Simulation summary

At the r2SCAN meta-GGA level, CaAgAu2 (Pmmn) shows an Ag 4d electron count per atom (filled states) of 9.9, a centre of gravity of the occupied Ag 4d states with respect to the Fermi energy of -4.66 eV, an Au 5d electron count per atom (filled states) of 9.8 and a centre of gravity of the occupied Au 5d states with respect to the Fermi energy of -4.35 eV.

At the GW (G₀W₀@r2SCAN) level, rhabdophane-type LaPO$_4$ shows a quasi-particle pole strength at the valence band top of 0.79 and a quasi-particle pole strength at the conduction band bottom of 0.86.

According to r2SCAN meta-GGA, SrAu4In6 (I-42m) has a computed bandgap of 0.0 eV.

At the r2SCAN meta-GGA level, monoclinic Rh$_6$B$_2$P (C2/m) shows a distance between the nearest rhodium and boron atoms of 2.09 angstrom and a distance between the nearest rhodium and phosphorus atoms of 2.26 angstrom.

According to r2SCAN+rVV10, TbRbTe2 (R-3m) has a density-of-states mass of conduction electrons of 1.3 mₑ, an effective density of states in the conduction band at 300 K of 3.8e+19 cm⁻³, a splitting between the lowest and second-lowest conduction bands of 1.95 eV, an effective hole mass of 0.52 mₑ, a m$_{dh}$* of 1.0 mₑ and an effective DOS N$_v$ (T = 300 K) of 2.7e+19 cm⁻³.

According to r2SCAN+rVV10, triclinic C$_{18}$H$_{16}$IS$_8$ (P$\bar{1}$) has a ⟨q$_{Bader}$⟩(C) of -0.15 e, a ⟨q$_{Bader}$⟩(H) of 0.07 e, a ⟨q$_{Bader}$⟩(S) of 0.29 e and a ⟨q$_{Bader}$⟩(I) of -0.71 e.

At the r2SCAN meta-GGA level, K2EuNb6F18 (R-3) shows a magnetic moment of 0.3 Bohr magnetons per atom.

According to r2SCAN+U, VK2RbF6 (P21/c) has a F 2p electron count per atom (filled states) of 5.7 and an occupied F 2p band center relative to the valence band maximum of -4.47 eV.

At the r2SCAN meta-GGA level, SrPdIn2 (Cmcm) shows a mean atoms-in-molecules (AIM) basin volume for Sr of 19.9 Å³, a mean atoms-in-molecules (AIM) basin volume for Pd of 24.7 Å³ and a mean atoms-in-molecules (AIM) basin volume for In of 27.1 Å³.

According to r2SCAN meta-GGA, trigonal calcium yttrium sulfide CaY$_2$S$_3$ (P$\bar{3}$m1) has a volume of 22 Å^3/atom.

At the r2SCAN shifted to the HSE06 gap level, rhombohedral ZrSb(PO$_4$)$_3$ (R3c) shows a direct absorption onset at α = 1 μm⁻¹ of 5.09 eV, a computed offset of the absorption onset above the band gap of 0.69 eV, a direct absorption onset at α = 10 μm⁻¹ of 6.76 eV, a direct contribution to the absorption coefficient at 589 nm of 0.00 per μm and an ideal solar conversion efficiency of a 0.5 micron thick PV cell without phonon-assisted absorption of 0.0 %.

At the r2SCAN meta-GGA level, tetragonal intermetallic Ba$_2$AgAu$_3$In$_4$ (P$\bar{4}$m2) shows a formation energy from the elements of -0.6 eV per atom.